First-principles data

When Hf1 Ni1 Si4 Ti2 [P4/mmm, #123] is calculated with PBEsol, the density is 6.563 g/cm³, the mean distance to the nearest neighbour is 2.692 Å, the lattice constant a is 3.808 Å, the lattice constant c is 7.770 Å and the mean distance from the Ni site to its 12 nearest neighbours is 2.723 Å.